Q: What does r²SCAN give for substitutional Zn on the Rh site at the Σ3 (112)[1-10] symmetric tilt grain boundary of CsCl-type RhAl (one solute atom per 0.87 nm²) (remark: not checked against measurements)?
A: The segregation energy from a substitutional site in bulk RhAl (negative if bound) (most stable site) is -1.09 eV.